DFT results

We ran DFT-HSE06 on substitutional nitrogen (N_O) near the interface in an amorphous HfO2-on-InGaZn4O7 stack, both layers amorphous (0.7 Å deep in the a-HfO2 layer measured from interface 2, bonded to 3 Hf) (remark: one site in one model; not converged with the cell's size; this method missed its lab check) and found that its defect effective U parameter centered on charge state 0 is -0.38 eV.
When a Ga vacancy near the Al2SiO5/GaN(0001) interface (in GaN, 6.1 Å from interface 1 (GaN (0001), Ga face, against Al2SiO5), 4 N neighbours) is calculated with HISS (remark: one site in one model; the defect moves or rebonds away from this site; not converged with the cell's size; a broken-symmetry spin state; the same calculation in HSE06 missed its lab check), the defect effective U parameter centered on charge state +2 is 0.40 eV.
We ran DFT-HSE06 on an O-vacancy defect near the SiO2–4H-SiC(1-100) interface (4.4 Å deep in the a-SiO2 layer measured from interface 1, bonded to 2 Si) (remark: one site in one model; this method missed its lab check) and found that its defect effective U parameter centered on charge state +1 is -1.16 eV.
When interstitial H near the interface of pseudomorphic In0.5Ga0.5P on GaAs(001) (0.4 Å into the GaAs from interface 1, bonded to 1 P at charge +1, bonded to 1 Ga at charge -1) is calculated with DFT-HSE06 (remark: one site in one model; its depth differs with its charge; this method missed its lab check), the defect effective U parameter centered on charge state 0 is -0.69 eV.
We ran r2SCAN+rVV10 on an O vacancy near the interface of amorphous SiO2 on monolayer MoS2 (3.2 Å into the amorphous SiO2 from interface 2, at a site bonded to 2 Si) (remark: one site in one model; not converged with the cell's size; the same calculation in HSE06 missed its lab check) and found that its defect effective U parameter centered on charge state +1 is -0.62 eV.
We ran HSE06 (relaxed in HSE06) on oxygen interstitial (O_i) in amorphous In-Ga oxide with In:Ga = 2:1 (where it rests as peroxide at charge 0, bond lengths O–In 2.18, 2.23, 2.26 Å on one oxygen end and O–In 2.17, 2.43, 2.56 Å on the other) (remark: a learned potential made the glass; not checked against measurements, and a related check on crystals missed; one site in one model; a lower form of another sort isn't counted) and found that its effective electron correlation energy (U) is -1.37 eV.
We ran DFT-HSE06 on In on Hf's site near the interface of amorphous HfO2 on amorphous In2O3 (1.3 Å into the amorphous HfO2 from interface 1, at a site bonded to 6 O) (remark: one site in one model; involves a charge at which the stack's own anions bond to each other; not converged with the cell's size; this method missed its lab check) and found that its defect effective U parameter centered on charge state 0 is -0.94 eV.
When near-interfacial V_O in an amorphous La2O3/SiO2 bilayer, both layers amorphous (3.1 Å deep in the a-La2O3 layer measured from interface 1, bonded to 4 La) is calculated with DFT-HSE06 (remark: one site in one model; a charge may be bound only by the small cell; this method missed its lab check), the defect effective U parameter centered on charge state 0 is 0.25 eV.
When interstitial O near the interface of SiO2 on the polar faces of Al0.25Ga0.75N (0.5 Å into the amorphous SiO2 from interface 2, the N face, (000-1), of Al0.25Ga0.75N against SiO2, bonded to 1 Ga + 1 Si at charge +2, bonded to 1 Ga + 1 Si at charge -2) is calculated with DFT-r2SCAN (remark: one site in one model; includes a wider rearrangement of the stack; the defect moves or rebonds away from this site; an unsure charge correction; its depth differs with its charge; the same calculation in HSE06 missed its lab check), the defect effective U parameter centered on charge state -1 is -2.48 eV.
When Ga on Si's site near the interface of amorphous SiO2 on amorphous InGaZnO4 (1.8 Å into the amorphous SiO2 from interface 2, at a site bonded to 4 O) is calculated with TASK (remark: one site in one model; involves a charge at which the stack's own anions bond to each other; not converged with the cell's size; the same calculation in HSE06 missed its lab check), the defect effective U parameter centered on charge state 0 is 0.08 eV.
We ran HISS on substitutional aluminum (Al_Hf) near the interface in an amorphous HfO2-on-Al2O3 stack, both layers amorphous (2.2 Å deep in the a-HfO2 layer measured from interface 2, bonded to 6 O) (remark: one site in one model; involves a charge at which the stack's own anions bond to each other; not converged with the cell's size; the same calculation in HSE06 missed its lab check) and found that its defect effective U parameter centered on charge state 0 is -0.31 eV.
We ran TASK on a near-interface oxygen vacancy in the Al2O3/As-terminated GaAs(001) stack (d = 2.5 Å from interface 1 (upper As-terminated GaAs(001)/a-Al2O3 interface) into amorphous Al2O3, coordinated by 3 Al) (remark: one site in one model; a lower structure may be missing; the same calculation in HSE06 missed its lab check) and found that its defect effective U parameter centered on charge state +1 is -0.28 eV.
When O_i near the a-Al2O3/a-SiO2 interface (distance to interface 1 = 2.0 Å, in a-Al2O3, CN(Al) = 3 at q = +2, CN(Al) = 4 at q = -2) is calculated with DFT-r2SCAN (remark: one site in one model; includes a wider rearrangement of the stack; the defect moves or rebonds away from this site; not converged with the cell's size; the same calculation in HSE06 missed its lab check), the defect effective U parameter centered on charge state 0 is 0.20 eV.
We ran DFT-r2SCAN on interstitial O near the interface of SiO2 on Si(111) (0.6 Å into the Si from interface 1, bonded to 2 Si at charge 0, bonded to 2 Si at charge -2) (remark: one site in one model; its rebonding leaves an atom further out short of a bond; its depth differs with its charge; the same calculation in HSE06 missed its lab check) and found that its defect effective U parameter centered on charge state -1 is -2.21 eV.
When missing N atom near the interface of an Al2O3 film on Al0.25Ga0.75N(0001) (0.9 Å deep in Al0.25Ga0.75N from interface 2, the N-polar (000-1) face of Al0.25Ga0.75N in contact with Al2O3, coordinated by 1 Al and 3 Ga) is calculated with HISS (remark: one site in one model; the defect moves or rebonds away from this site; includes a wider rearrangement of the stack; not converged with the cell's size; the same calculation in HSE06 missed its lab check), the defect effective U parameter centered on charge state +2 is -0.62 eV.
We ran HISS on substitutional P on an In site near the Al2O3/InP(001) interface with In-terminated InP (8.6 Å into the InP from interface 2, the lower cation-terminated (001) face of InP against Al2O3, at a site bonded to 4 P) (remark: one site in one model; the same calculation in HSE06 missed its lab check) and found that its defect effective U parameter centered on charge state 0 is 0.72 eV.